Within rVV10, a Nb_Mn center in MnCl2Br2 (space group P-1, #2) (1 in 6) is found to have a total magnetization of the cell of 16 μB and a largest local spin magnetic moment μ_spin of 3.515 μB.
The (001) surface of Np2Se5 (space group P42/nmc) (10.3 Å film) was studied in r2SCAN, where its calculated band gap equals 0.00 eV.
Within LDA, a Cu_Si center in CdI2-type silicon disulfide (1 in 9) (remark: doubtful: it includes the strain energy of another functional's geometry) is found to have a substitution energy of 2.29 eV.
CuHg2AlTe3Se (space group Pc, #7) was studied in r2SCAN-L (remark: doubtful: it includes the strain energy of another functional's geometry), where its energy relative to the composition-weighted average of CuHg2AlTe4 and CuHg2AlSe4 in their Pmn21 forms equals 11.47 meV per atom.